First-principles data

[r2SCAN] Zr-Ag-Au compound ZrAgAu2 in #59: ε′(633 nm) = -1.1, imaginary part of the relative permittivity at 633 nm = 19
[r2SCAN] Sc-Co-Zn compound Sc5CoZn4 in #123: ε′(633 nm) = 2.8, imaginary part of the relative permittivity at 633 nm = 15
[r2SCAN] Zr-Pd-Cu compound Zr2Pd4Cu3 in #12: ε′(633 nm) = 5.2, imaginary part of the relative permittivity at 633 nm = 20
[r2SCAN] Sr8Pt2Au3 in Cmmm: ε′(633 nm) = -7.9, imaginary part of the relative permittivity at 633 nm = 8.3